Within optB88-vdW//r²SCAN+rVV10, tetrakis(dimethylamido)hafnium adsorbed on a full inhibitor layer of (dimethylamino)trimethylsilane (bound by SiMe3(NMe2) + H* → SiC3H9* + C2H7N; 2.3 per nm²) on hydroxylated rutile SnO₂(110) carrying 4.7 terminal OH per nm² and 4.7 bridging OH per nm² (1.29 nm² cell) (remark: not checked against measurements; sensitive to the slab's thickness) is found to have an energy of molecular adsorption, with negative values meaning bound of -0.84 eV.
Within transition-state theory on r²SCAN+rVV10, the reaction MoF6 → MoF5* + F* on aminated m-HfO₂(001) with 3.8 bridging NH₂/nm² and 3.8 bridging OH/nm² (1.06 nm² cell, gas at 10 Pa) (remark: this method missed its lab check on sticking probabilities; other bonds change too; the slab has a lower form) is found to have a log10 of the back-reaction rate constant in s⁻¹ at 250 °C of 3.4.
Within transition-state theory on optB88-vdW//r²SCAN+rVV10, the reaction Ru(tmm)(CO)3 → Ru(CO)3* + tmm* (Ru(tmm)(CO)3 = tricarbonyl(trimethylenemethane)ruthenium) at a full inhibitor layer of p-toluidine (bound by toluidine → C7H8N* + ½ H2; 4.0 per nm²) on bare Cu(111) slab (1.48 nm² cell, gas at 10 Pa) (remark: not checked against measurements; a surface atom is drawn up, over an unknown barrier; from a constrained structure, not a true saddle; its electronic state is in doubt; the final products' energy is unknown; with estimated vibrations) is found to have a log10 of net reaction events per site per second at 150 °C, disregarding competing reactions of -37.4, a log10 of net reaction events per site per second at 250 °C, disregarding competing reactions of -30.3 and a log10 of net reaction events per site per second at 350 °C, disregarding competing reactions of -25.5.
Within transition-state theory on ωB97M-V//r²SCAN+rVV10, the reaction Si(OH)(OtBu)3 → C12H27O4Si* + H* (by O-H scission, and then H2O leaves to the gas; Si(OH)(OtBu)3 = tris(tert-butoxy)(hydroxy)silane) at a full inhibitor layer of (dimethylamino)trimethylsilane (bound by SiMe3(NMe2) + H* → SiC3H9* + C2H7N; 2.8 per nm²) on amorphous SiO₂ with 4.1 OH/nm² (1.45 nm² cell, gas at 10 Pa) (remark: not checked against measurements; a higher saddle may lie on the way; an unconfirmed saddle; one patch of a glass that a learned potential made; the slab has a lower form; with estimated vibrations) is found to have a log10 of net reaction events per site per second at 150 °C, disregarding competing reactions of -24.0, a log10 of net reaction events per site per second at 250 °C, disregarding competing reactions of -20.2 and a log10 of net reaction events per site per second at 350 °C, disregarding competing reactions of -17.6.
Within transition-state theory on r²SCAN+rVV10 (no better than guessing on published processes), the initial uptake of tricarbonyl(1,3-cyclohexadiene)ruthenium with no inhibitor on bare cobalt(0001) versus amorphous SiO₂, OH coverage 4.1 nm⁻² (precursor at 10 Pa) (remark: this method missed its lab check on sticking probabilities; first steps on ideal surfaces, not a film's selectivity; one patch of a glass that a learned potential made; the limits are for a further step that takes 1 s or no time; the slab has a lower form; this approach missed its lab check on selectivity; uptake on Co(0001) may be too high; uptake on SiO2 may be too low) is found to have a lower bound on log10(r_uptake on Co(0001) / r_uptake on SiO₂) at 150 °C of 4.6, a lower bound on log10(r_uptake on Co(0001) / r_uptake on SiO₂) at 250 °C of 4.8, a lower bound on log10(r_uptake on Co(0001) / r_uptake on SiO₂) at 350 °C of 4.9, a log10(uptake rate on Co(0001) / uptake rate on SiO₂) at 150 °C, upper limit of 12.4, a log10(uptake rate on Co(0001) / uptake rate on SiO₂) at 250 °C, upper limit of 13.5 and a log10(uptake rate on Co(0001) / uptake rate on SiO₂) at 350 °C, upper limit of 12.0.
Within r²SCAN+rVV10, H2 adsorbed on Si(100)-(2×1), with one H on each dimer atom, carrying the product of Mo(MeCp)(CO)2(NO) → Mo(MeCp)(CO)(NO)* + CO (1.18 nm² cell) is found to have a shift in the slab cell's dipole moment caused by adsorption (positive end towards vacuum counted as positive) of -0.05 e Å, a zero-point energy (ZPE) contribution to the adsorption energy of 0.03 eV and an adsorption entropy from harmonic vibrational frequencies at 250 °C and 1 bar of -55 J/(mol K).
The reaction HfI4 → HfI3* + I* at a full inhibitor layer of aniline (bound by aniline → C6H6N* + ½ H2; 2.7 per nm²) on bare W(110) (1.48 nm² cell) was studied in rev-vdW-DF2//r²SCAN+rVV10 (remark: not checked against measurements; a higher saddle may lie on the way), where its transition-state energy relative to the separated reactants equals -0.60 eV, its activation energy from the adsorbed state equals 0.15 eV and its transition-state destabilization by the inhibitor (positive if raised), inhibited minus uninhibited surface at their respective best sites equals 4.10 eV.
Within transition-state theory on rev-vdW-DF2//r²SCAN+rVV10, the reaction HfCl4 → HfCl3* + Cl* at a full inhibitor layer of (dimethylamino)trimethylsilane (bound by SiMe3(NMe2) → SiMe3(NMe2)*; 0.9 per nm²) on Al₂O₃ (amorphous, 7.2 surface F per nm²) (1.11 nm² cell, gas at 10 Pa) (remark: not checked against measurements; from a constrained structure, not a true saddle; one patch of a glass that a learned potential made; the product can fall back, so it assumes a further step that takes 1 s; the slab has a lower form; with estimated vibrations) is found to have a log10 of net reaction events per site per second at 150 °C, disregarding competing reactions of -2.1, a log10 of net reaction events per site per second at 250 °C, disregarding competing reactions of -4.3 and a log10 of net reaction events per site per second at 350 °C, disregarding competing reactions of -5.9.
The reaction Ru(EtCp)2 → Ru(EtCp)* + EtCp* (Ru(EtCp)2 = bis(ethylcyclopentadienyl)ruthenium) at a full inhibitor layer of (dimethylamino)trimethylsilane (bound by SiMe3(NMe2) → SiC5H14N* + ½ H2; 2.0 per nm²), less one molecule per cell, on bare Rh(111) slab (0.99 nm² cell, gas at 10 Pa) was studied in transition-state theory on r²SCAN+rVV10 (remark: not checked against measurements; crowded by its periodic images; from a constrained structure, not a true saddle; r2SCAN+rVV10's magnetism here may be an artefact; with estimated vibrations), where its log10 of the pre-exponential factor for the reaction from the adsorbed state in s⁻¹ at 250 °C equals 13.0 and its decadic logarithm of the rate coefficient in s⁻¹ for reaction out of the adsorbed state at 250 °C equals 1.6.
Within RPBE//r²SCAN+rVV10, the reaction Cu(hfac)2 → C10HCuF12O4* + H* (by C-H scission; Cu(hfac)2 = bis(hexafluoroacetylacetonato)copper) on bare Ru(0001) (1.57 nm² cell) (remark: r2SCAN+rVV10 missed its lab check on barriers) is found to have a transition-state energy relative to the separated reactants of 1.24 eV.
Within transition-state theory on optB88-vdW//r²SCAN+rVV10, the reaction MoCl5 → MoCl4* + Cl* at a full inhibitor layer of CF3C2H4SH (bound by CF3C2H4SH → C3H4SF3* + ½ H2; 5.6 per nm²), less one molecule per cell, on TiN (100), bare (1.78 nm² cell, gas at 10 Pa) (remark: not checked against measurements; a product has no bond to the surface, and might desorb; with estimated vibrations) is found to have a log10 of the back-reaction rate constant in s⁻¹ at 400 °C of -0.6.
Within HSE06-D3(BJ)//r²SCAN+rVV10, the reaction N-H* + MoCl5 → N-MoCl4* + HCl at a full inhibitor layer of phenol (bound by phenol → C6H5O* + H*; 1.7 per nm²) on amorphous Si₃N₄ with 4.3×10¹⁴ cm⁻² NH₂ and 4.3×10¹⁴ cm⁻² NH (1.16 nm² cell) (remark: not checked against measurements; its edge-sharing tetrahedra may be unusually reactive; one patch of a glass that a learned potential made; the slab has a lower form) is found to have a transition-state energy relative to the separated reactants of -0.89 eV, an activation energy from the adsorbed state of 0.84 eV, a transition-state destabilization by the inhibitor (positive if raised), inhibited minus uninhibited surface at their respective best sites of 0.38 eV, an energy of the adsorbed products relative to the separated reactants of -1.36 eV and an energy of the separated products relative to the separated reactants of -0.88 eV.
Within r²SCAN+rVV10, the reaction [C4H9S]* + HfCl4 → Cl* + [C4H9S]HfCl3 at a full inhibitor layer of butanethiol (bound by BuSH → C4H9S* + H*; 3.6 per nm²), less one molecule per cell, on bare CoSi2(111), ending in a Si-Co-Si trilayer (1.10 nm² cell) is found to have a TS bond length of the reacting Hf–S pair of 2.93 angstrom, a TS bond length of the reacting Hf–Cl pair of 3.41 angstrom and a TS bond length of the reacting Cl–Co pair of 3.44 angstrom.
Within r²SCAN+rVV10, the reaction WF5* + H2 → WHF4* + HF on disordered RuO2 layer on Ru(0001), with 3.8 OH per nm² (a model of ruthenium's native oxide), carrying the product of WF6 → WF5* + F* (with further changes of bonds) (1.57 nm² cell) (remark: one patch of a glass that a learned potential made; the precursor's own reaction is doubtful) is found to have a d(W–H) of the new bond in the product of 1.69 angstrom.
Within transition-state theory on rev-vdW-DF2//r²SCAN+rVV10, the reaction RuO4 → RuO2* + O* + O* on bare TiC(100) (1.21 nm² cell, gas at 10 Pa) (remark: this method missed its lab check on sticking probabilities; a structure isn't fully relaxed; its electronic state is in doubt; the path was followed in a higher electronic state) is found to have a decadic logarithm of the rate coefficient in s⁻¹ for reaction out of the adsorbed state at 250 °C of 3.5.
Within transition-state theory on rev-vdW-DF2//r²SCAN+rVV10 (no better than guessing on published processes), the initial uptake of MoF6 with no inhibitor on bare Ru(10-10) versus amorphous Si₃N₄ with surface densities of 4.3 nm⁻² NH₂ and 4.3 nm⁻² NH (precursor at 10 Pa) (remark: this method missed its lab check on sticking probabilities; first steps on ideal surfaces, not a film's selectivity; one patch of a glass that a learned potential made; the slab has a lower form; this approach missed its lab check on selectivity; uptake on Ru(10-10) may be too high) is found to have a lg of the substrate-to-substrate uptake rate ratio, Ru(10-10) divided by Si₃N₄, T = 250 °C of 2.2, a lg of the substrate-to-substrate uptake rate ratio, Ru(10-10) divided by Si₃N₄, T = 400 °C of 2.9 and a lg of the substrate-to-substrate uptake rate ratio, Ru(10-10) divided by Si₃N₄, T = 550 °C of 3.3.
Within rev-vdW-DF2//r²SCAN+rVV10, the reaction O-H* + Mo(NMe2)4 → O-Mo(NMe2)3* + HNMe2 (Mo(NMe2)4 = tetrakis(dimethylamido)molybdenum) on amorphous WO3 with 4.1 OH per nm² (a model of tungsten's native oxide) (1.46 nm² cell) (remark: r2SCAN+rVV10 missed its lab check on barriers; a lower path may exist; one patch of a glass that a learned potential made) is found to have an activation energy from the adsorbed state of 0.18 eV and a transition-state energy relative to the separated reactants of -1.66 eV.
The reaction C4H7O* + H2O → butanal + OH* at a full inhibitor layer of butanal (bound by butanal → C4H7O* + H*; 3.8 per nm²) on clean TiSi₂(001) with the C54 structure (1.57 nm² cell) was studied in rev-vdW-DF2//r²SCAN+rVV10 (remark: r2SCAN+rVV10 missed its lab check on layers' densities and losses; the saddle covers only part of the step; the slab has a lower form), where its activation energy from the adsorbed state equals 0.16 eV and its transition-state energy relative to the separated reactants equals -0.31 eV.
The reaction O-[C6H11]* + Hf(NMe2)4 → O-Hf(NMe2)3* + [C6H11]NMe2 (Hf(NMe2)4 = tetrakis(dimethylamido)hafnium) at a full inhibitor layer of 3-hexyne (bound by hexyne + H* → C6H11*; 2.7 per nm²), less one molecule per cell, on a-MoO₃ with 4.1 OH/nm² (Mo native oxide model) (1.46 nm² cell, gas at 10 Pa) was studied in transition-state theory on r²SCAN+rVV10 (remark: not checked against measurements; from a constrained structure, not a true saddle; its electronic state is in doubt; one patch of a glass that a learned potential made; with estimated vibrations), where its log10 of the pre-exponential factor for the reaction from the adsorbed state in s⁻¹ at 250 °C equals 11.8 and its decadic logarithm of the rate coefficient in s⁻¹ for reaction out of the adsorbed state at 250 °C equals 1.7.
The reaction O-H* + HfCl4 → O-HfCl3* + HCl at a full inhibitor layer of butanethiol (bound by BuSH + OH* → C4H9S* + H2O; 5.5 per nm²), less one molecule per cell, on hydroxylated wurtzite ZnO(0001), with 5.6 bridging OH per nm² (1.44 nm² cell, gas at 10 Pa) was studied in transition-state theory on ωB97M-V//r²SCAN+rVV10 (remark: not checked against measurements; from a constrained structure, not a true saddle; the polar slab has an unscreened field; the top may be a constrained point on the way into the layer; with estimated vibrations), where its decadic logarithm of the rate coefficient in s⁻¹ for reaction out of the adsorbed state at 250 °C equals 5.7 and its log10 of the reactive sticking coefficient at 250 °C equals -2.5.
Tetrakis(dimethylamido)hafnium adsorbed on a full inhibitor layer of bis(dimethylamino)dimethylsilane (bound by SiMe2(NMe2)2 + H* → SiC4H12N* + C2H7N; 2.8 per nm²), less one molecule per cell, on OH-terminated wz-CoO(0001), 5.7 bridge-bonded OH per nm², a model for cobalt's native oxide (1.40 nm² cell, gas at 10 Pa) was studied in transition-state theory on optB88-vdW//r²SCAN+rVV10 (remark: not checked against measurements; this method nearly closes the oxide's gap; with estimated vibrations), where its log10 of the fractional coverage of physisorbed or chemisorbed intact molecules in equilibrium with the gas at 250 °C, not counting reactions equals -5.8.
The reaction Hf(NMe2)4 → Hf(NMe2)3* + NMe2* (Hf(NMe2)4 = tetrakis(dimethylamido)hafnium) on hydroxylated hexagonal La2O3(0001), with 10.0 OH per nm² (1.20 nm² cell) was studied in r²SCAN+rVV10 (remark: the slab has a lower form; the surface has many forms, and lower ones may exist), where its d(Hf–O) of the new bond in the product equals 2.11 angstrom and its d(N–La) of the new bond in the product equals 2.59 angstrom.